First-principles data

Within harmonic transition-state theory on r2SCAN+rVV10//rev-vdW-DF2, the surface dissociation step CH$_{3}$NH* + * → CH$_{3}$N* + H* on Co/Si-terminated CoSi$_{2}$(110) (remark: the same calculation in rev-vdW-DF2 missed its lab check on barriers) is found to have a log10 of the forward rate constant in s⁻¹ at 200 °C of 2.9, a log10 of the forward rate constant in s⁻¹ at 300 °C of 4.7, a log10 of the forward rate constant in s⁻¹ at 400 °C of 6.0 and a log10 of the site-normalized backward rate constant in s⁻¹ at unit coverages, 300 °C of 3.1.
Within harmonic transition-state theory on optB88-vdW//rev-vdW-DF2, the reaction H2* + O* → OH* + H* on Si-terminated hexagonal MoSi2(10-11) (remark: the same calculation in rev-vdW-DF2 missed its lab check on barriers) is found to have a log10 of the forward rate coefficient in s⁻¹ per surface site at 200 °C, for unit coverages of the reactants of 1.4, a log10 of the forward rate coefficient in s⁻¹ per surface site at 300 °C, for unit coverages of the reactants of 2.8, a log10 of the forward rate coefficient in s⁻¹ per surface site at 400 °C, for unit coverages of the reactants of 3.7 and a log10 of the site-normalized backward rate constant in s⁻¹ at unit coverages, 300 °C of 3.0.
Within harmonic transition-state theory on RPBE//rev-vdW-DF2, the reaction SiClOC(CH3)(CHC(CH3)(O))* → SiOC(CH3)(CHC(CH3)(O))* + Cl* on Si-terminated MnP-type RhSi(011) (axes b < a < c) is found to have a log10 of the forward rate constant in s⁻¹ at 200 °C of 8.8, a log10 of the forward rate constant in s⁻¹ at 300 °C of 9.5, a log10 of the forward rate constant in s⁻¹ at 400 °C of 10.0 and a log10 of the site-normalized backward rate constant in s⁻¹ at unit coverages, 300 °C of 11.8.
the reaction MoCp(CO)3* → MoCp(CO)2* + CO* on Mo(110) was studied in harmonic transition-state theory on r2SCAN+rVV10//rev-vdW-DF2 (remark: the same calculation in rev-vdW-DF2 missed its lab check on barriers), where its log10 of the forward rate constant in s⁻¹ at 200 °C equals 8.2, its log10 of the forward rate constant in s⁻¹ at 300 °C equals 9.2, its log10 of the forward rate constant in s⁻¹ at 400 °C equals 9.8 and its log10 of the site-normalized backward rate constant in s⁻¹ at unit coverages, 300 °C equals 7.8.
the reaction Mo(N(CH3)2)(NH2)* → Mo(N(CH3)2)(NH)* + H* on Mo/N-terminated β-Mo2N(001) was studied in harmonic transition-state theory on rev-vdW-DF2 (remark: this method missed its lab check on barriers), where its log10 of the forward rate constant in s⁻¹ at 200 °C equals 2.6, its log10 of the forward rate constant in s⁻¹ at 300 °C equals 4.5, its log10 of the forward rate constant in s⁻¹ at 400 °C equals 5.8 and its log10 of the site-normalized backward rate constant in s⁻¹ at unit coverages, 300 °C equals 1.7.
Within harmonic transition-state theory on r2SCAN+rVV10//rev-vdW-DF2, the step in which adsorbed CH$_{2}$CHCHCH and adsorbed O react to give adsorbed CH$_{2}$CHCCH and adsorbed OH on Ru(10-15) (remark: the same calculation in rev-vdW-DF2 missed its lab check on barriers) is found to have a log10 of the forward rate coefficient in s⁻¹ per surface site at 200 °C, for unit coverages of the reactants of -4.1, a log10 of the forward rate coefficient in s⁻¹ per surface site at 300 °C, for unit coverages of the reactants of -1.1, a log10 of the forward rate coefficient in s⁻¹ per surface site at 400 °C, for unit coverages of the reactants of 1.1 and a log10 of the site-normalized backward rate constant in s⁻¹ at unit coverages, 300 °C of -1.4.
Within harmonic transition-state theory on r2SCAN+rVV10//rev-vdW-DF2, the reaction cyclo[CH(SiH2)CHCHCHCH]* → cyclo[CH(SiH)CHCHCHCH]* + H* on Si-terminated C49-TiSi2(021) (axes a < c < b) (remark: the same calculation in rev-vdW-DF2 missed its lab check on barriers; the saddle has no imaginary mode on a rigid slab; the surface itself rearranges; the barrier may be too low, as DFT didn't follow the whole path) is found to have a log10 of the forward rate constant in s⁻¹ at 200 °C of 9.1, a log10 of the forward rate constant in s⁻¹ at 300 °C of 9.8, a log10 of the forward rate constant in s⁻¹ at 400 °C of 10.3 and a log10 of the site-normalized backward rate constant in s⁻¹ at unit coverages, 300 °C of 3.9.
Within harmonic transition-state theory on optB88-vdW//rev-vdW-DF2, the reaction CpH* → (Cp)* + H* on Si-terminated IrSi(011) (axes b < a < c) (remark: the same calculation in rev-vdW-DF2 missed its lab check on barriers) is found to have a log10 of the forward rate constant in s⁻¹ at 200 °C of 3.8, a log10 of the forward rate constant in s⁻¹ at 300 °C of 5.5, a log10 of the forward rate constant in s⁻¹ at 400 °C of 6.7, a log10 of the site-normalized backward rate constant in s⁻¹ at unit coverages, 300 °C of 7.5 and a log10 of the fraction of gas-phase collisions with the surface that lead to reaction at 300 °C of 0.0.
the reaction Al(C2H5)3Cl* + TiCl3* → Al(C2H5)2Cl* + Ti(C2H5)Cl3* on Al-terminated Al3Ti(110) was studied in harmonic transition-state theory on RPBE//rev-vdW-DF2, where its log10 of the forward rate coefficient in s⁻¹ per surface site at 200 °C, for unit coverages of the reactants equals 3.3, its log10 of the forward rate coefficient in s⁻¹ per surface site at 300 °C, for unit coverages of the reactants equals 4.7, its log10 of the forward rate coefficient in s⁻¹ per surface site at 400 °C, for unit coverages of the reactants equals 5.8 and its log10 of the site-normalized backward rate constant in s⁻¹ at unit coverages, 300 °C equals 4.0.
*SiClI$_{3}$ → *SiClI$_{2}$ + *I on NiSi$_{2}$(111) (Si-terminated) was studied in harmonic transition-state theory on optB88-vdW//rev-vdW-DF2 (remark: the same calculation in rev-vdW-DF2 missed its lab check on barriers), where its log10 of the forward rate constant in s⁻¹ at 200 °C equals 10.4, its log10 of the forward rate constant in s⁻¹ at 300 °C equals 10.9, its log10 of the forward rate constant in s⁻¹ at 400 °C equals 11.2, its log10 of the site-normalized backward rate constant in s⁻¹ at unit coverages, 300 °C equals -0.4 and its log10 of the fraction of gas-phase collisions with the surface that lead to reaction at 300 °C equals -0.1.
Within harmonic transition-state theory on RPBE//rev-vdW-DF2, C$_{2}$H$_{2}$* → CHC* + H* on the Al-terminated θ-CuAl$_{2}$(001) surface is found to have a log10 of the forward rate constant in s⁻¹ at 200 °C of -2.0, a log10 of the forward rate constant in s⁻¹ at 300 °C of 0.8, a log10 of the forward rate constant in s⁻¹ at 400 °C of 2.7 and a log10 of the fraction of gas-phase collisions with the surface that lead to reaction at 300 °C of -1.2.
Within harmonic transition-state theory on rev-vdW-DF2, HCOOH(a) → COOH(a) + H(a) on the W(110) facet (remark: this method missed its lab check on barriers) is found to have a log10 of the forward rate constant in s⁻¹ at 200 °C of 9.6, a log10 of the forward rate constant in s⁻¹ at 300 °C of 10.3, a log10 of the forward rate constant in s⁻¹ at 400 °C of 10.9, a log10 of the site-normalized backward rate constant in s⁻¹ at unit coverages, 300 °C of 5.0 and a log10 of the fraction of gas-phase collisions with the surface that lead to reaction at 300 °C of 0.0.
the reaction CH2CH(C)O* + O* → CHCH(C)O* + OH* on Rh(211) was studied in harmonic transition-state theory on r2SCAN+rVV10//rev-vdW-DF2 (remark: the same calculation in rev-vdW-DF2 missed its lab check on barriers; the slab's lower magnetic state isn't used), where its log10 of the forward rate coefficient in s⁻¹ per surface site at 200 °C, for unit coverages of the reactants equals -2.0, its log10 of the forward rate coefficient in s⁻¹ per surface site at 300 °C, for unit coverages of the reactants equals 0.7, its log10 of the forward rate coefficient in s⁻¹ per surface site at 400 °C, for unit coverages of the reactants equals 2.5 and its log10 of the site-normalized backward rate constant in s⁻¹ at unit coverages, 300 °C equals 0.6.
*CH$_{2}$CH → *CH$_{2}$C + *H on Mo$_{5}$Si$_{3}$(110) (Si-terminated) was studied in harmonic transition-state theory on rev-vdW-DF2 (remark: this method missed its lab check on barriers; the barrier may be too low, as DFT didn't follow the whole path), where its log10 of the forward rate constant in s⁻¹ at 200 °C equals 6.4, its log10 of the forward rate constant in s⁻¹ at 300 °C equals 7.6, its log10 of the forward rate constant in s⁻¹ at 400 °C equals 8.4 and its log10 of the site-normalized backward rate constant in s⁻¹ at unit coverages, 300 °C equals 5.1.
Within harmonic transition-state theory on optB88-vdW//rev-vdW-DF2, the Al(CH$_{3}$)$_{2}$ClF* → Al(CH$_{3}$)ClF* + CH$_{3}$* step on the Al-terminated (110) facet of γ-TiAl (remark: the same calculation in rev-vdW-DF2 missed its lab check on barriers) is found to have a log10 of the forward rate constant in s⁻¹ at 200 °C of 2.4, a log10 of the forward rate constant in s⁻¹ at 300 °C of 4.0, a log10 of the forward rate constant in s⁻¹ at 400 °C of 5.1 and a log10 of the site-normalized backward rate constant in s⁻¹ at unit coverages, 300 °C of 4.5.
Within harmonic transition-state theory on optB88-vdW//rev-vdW-DF2, the reaction SiH3OC(CH3)(CHC(CH3)(O))* → SiH2OC(CH3)(CHC(CH3)(O))* + H* on Sc/Si-terminated ScSi(010) (axes c < a < b) (remark: the same calculation in rev-vdW-DF2 missed its lab check on barriers; the program warned about an electronic state; a lower, chelated state may have been missed; it probably has a faster way to split) is found to have a log10 of the forward rate constant in s⁻¹ at 200 °C of 9.7, a log10 of the forward rate constant in s⁻¹ at 300 °C of 10.4 and a log10 of the forward rate constant in s⁻¹ at 400 °C of 10.9.
Within harmonic transition-state theory on optB88-vdW//rev-vdW-DF2, loss of one I atom from adsorbed CH$_{3}$I to the surface, forming CH$_{3}$* and I*, on Si-terminated WSi$_{2}$(112) in the tetragonal phase (remark: the same calculation in rev-vdW-DF2 missed its lab check on barriers) is found to have a log10 of the forward rate constant in s⁻¹ at 200 °C of 8.2, a log10 of the forward rate constant in s⁻¹ at 300 °C of 8.9, a log10 of the forward rate constant in s⁻¹ at 400 °C of 9.3, a log10 of the site-normalized backward rate constant in s⁻¹ at unit coverages, 300 °C of -9.8 and a log10 of the fraction of gas-phase collisions with the surface that lead to reaction at 300 °C of -1.5.
Within harmonic transition-state theory on rev-vdW-DF2, the reaction SiIN(CH3)2* → N(CH3)2* + SiI* on Si-terminated TaSi2(10-12) (remark: this method missed its lab check on barriers) is found to have a log10 of the forward rate constant in s⁻¹ at 200 °C of 8.9, a log10 of the forward rate constant in s⁻¹ at 300 °C of 9.7, a log10 of the forward rate constant in s⁻¹ at 400 °C of 10.3 and a log10 of the site-normalized backward rate constant in s⁻¹ at unit coverages, 300 °C of 7.8.
Within harmonic transition-state theory on optB88-vdW//rev-vdW-DF2, Al(C$_{2}$H$_{5}$)$_{3}$F* dissociation to Al(C$_{2}$H$_{5}$)$_{2}$F* + C$_{2}$H$_{5}$* on Al$_{3}$Ta(110)-Al (remark: the same calculation in rev-vdW-DF2 missed its lab check on barriers) is found to have a log10 of the forward rate constant in s⁻¹ at 200 °C of 7.2, a log10 of the forward rate constant in s⁻¹ at 300 °C of 8.3, a log10 of the forward rate constant in s⁻¹ at 400 °C of 9.0 and a log10 of the site-normalized backward rate constant in s⁻¹ at unit coverages, 300 °C of 6.0.
Within harmonic transition-state theory on r2SCAN+rVV10//rev-vdW-DF2, the reaction Cu(cod)* + O* → Cu* + cyclo[CH(O)CH2CH2CHCHCH2CH2CH]* on Cu(111) (cod: 1,5-cyclooctadiene) (remark: the same calculation in rev-vdW-DF2 missed its lab check on barriers; the saddle is only one stage's, and another may be higher; the barrier may be too low, as DFT didn't follow the whole path; DFT didn't follow the whole path) is found to have a log10 of the forward rate coefficient in s⁻¹ per surface site at 200 °C, for unit coverages of the reactants of -2.2, a log10 of the forward rate coefficient in s⁻¹ per surface site at 300 °C, for unit coverages of the reactants of 0.2, a log10 of the forward rate coefficient in s⁻¹ per surface site at 400 °C, for unit coverages of the reactants of 1.9 and a log10 of the site-normalized backward rate constant in s⁻¹ at unit coverages, 300 °C of 9.9.
O$_{3}$(a) → O$_{2}$(a) + O(a) on the Ir(111) facet was studied in harmonic transition-state theory on rev-vdW-DF2 (remark: this method missed its lab check on barriers; it probably has a faster way to split; no saddle, as the path falls straight to the products), where its log10 of the forward rate constant in s⁻¹ at 200 °C equals 12.6, its log10 of the forward rate constant in s⁻¹ at 300 °C equals 12.5, its log10 of the forward rate constant in s⁻¹ at 400 °C equals 12.5, its log10 of the site-normalized backward rate constant in s⁻¹ at unit coverages, 300 °C equals -5.8 and its log10 of the fraction of gas-phase collisions with the surface that lead to reaction at 300 °C equals 0.0.
the surface reaction cyclo[C(CH$_{2}$CH$_{3}$)(O)CHCHCHCH](a) → CH$_{3}$CH$_{2}$C(O)CHCHCHCH(a) on the Ni(111) facet was studied in harmonic transition-state theory on optB88-vdW//rev-vdW-DF2 (remark: the same calculation in rev-vdW-DF2 missed its lab check on barriers), where its log10 of the forward rate constant in s⁻¹ at 200 °C equals 7.3, its log10 of the forward rate constant in s⁻¹ at 300 °C equals 8.3, its log10 of the forward rate constant in s⁻¹ at 400 °C equals 9.1 and its log10(k$_{rev}$/s⁻¹) at 300 °C equals 4.9.
the elementary step CHNH$_{2}$(ad) → NH$_{2}$(ad) + CH(ad) on TiSi(210) terminated by Si atoms (axis order b < c < a) was studied in harmonic transition-state theory on RPBE//rev-vdW-DF2, where its log10 of the forward rate constant in s⁻¹ at 200 °C equals 3.3, its log10 of the forward rate constant in s⁻¹ at 300 °C equals 5.1, its log10 of the forward rate constant in s⁻¹ at 400 °C equals 6.4 and its log10 of the site-normalized backward rate constant in s⁻¹ at unit coverages, 300 °C equals 2.8.
the reaction Al(dmap)* → Al* + dmap* on Al/Ni-terminated NiAl(110) (dmap: 1-dimethylamino-2-propoxide) was studied in harmonic transition-state theory on rev-vdW-DF2 (remark: this method missed its lab check on barriers; DFT didn't follow the whole path), where its log10 of the forward rate constant in s⁻¹ at 200 °C equals -5.7, its log10 of the forward rate constant in s⁻¹ at 300 °C equals -2.6, its log10 of the forward rate constant in s⁻¹ at 400 °C equals -0.3 and its log10 of the site-normalized backward rate constant in s⁻¹ at unit coverages, 300 °C equals 8.3.